DFT results

BEEF-vdW gives Ta (Im-3m) (-1% uniaxial strain along [001]) a (ρλ)_ab of 4.402 10⁻¹⁶ Ω m², a ρλ product along [001] of 4.239 10⁻¹⁶ Ω m², a strain energy of 0.588 meV per atom and an applied uniaxial stress (σ > 0 for tension) of -1.209 GPa.

SOGGA gives ordered Ga0.5Al0.5As (R-3m) a (ρλ)_ab of 9.434 10⁻¹⁶ Ω m² and a ρλ product along [001] of 8.264 10⁻¹⁶ Ω m².